Compound; Symmetry; Functional; Formation energy [eV per atom]
Co3SeS5; Pmn21; r²SCAN; -0.42